Computed values

Y4Ni2Ag5 (P2/m, No. 10) was studied in r2SCAN (remark: metallic, and in good metals electrons carry most of the heat), where its bulk modulus divided by modulus of rigidity equals 3.34, its v_l equals 3.81 km/s, its transverse speed of sound equals 1.76 km/s, its average speed of sound equals 1.98 km/s, its Debye temperature (Θ_D) equals 214 K and its amorphous limit of the lattice thermal conductivity equals 0.53 W/mK.